{"compound": "Ta2AlW6Ti3", "space_group": "Imm2", "method": "r2SCAN+SOC", "formation energy [eV atom⁻¹]": 0.0}
{"compound": "Zr3RhIn3Ge2", "space_group": "P-62m", "method": "DFT (LDA)", "remark": "doubtful: it includes the strain energy of another functional's geometry", "formation energy [eV atom⁻¹]": -0.5}
{"compound": "In4GaAs4P", "space_group": "Imm2", "method": "DFT-r2SCAN", "formation energy [eV atom⁻¹]": -0.4}
{"compound": "orthorhombic SnHf2SiO8", "space_group": "Immm", "method": "TPSS", "remark": "doubtful: it includes the strain energy of another functional's geometry", "formation energy [eV atom⁻¹]": -2.8}
{"compound": "Sr2Ag", "space_group": "Pnnm", "method": "MS-PBEl", "formation energy [eV atom⁻¹]": -0.2}
{"compound": "monoclinic Ga3Al2N4P", "space_group": "Cm", "method": "SevenNet-l3i5 (machine-learned potential)", "formation energy [eV atom⁻¹]": -0.7}
{"compound": "rhombohedral In3GaAlN5", "space_group": "R3m", "method": "DFT-r2SCAN", "formation energy [eV atom⁻¹]": -0.4}
{"compound": "CaY3Pt4Zn2", "space_group": "C2", "method": "GAM", "formation energy [eV atom⁻¹]": -0.7}